- InAg5Au6 (Immm): HSEsol DOS near EF (about ±0.4 eV) 0.237 states/eV per atom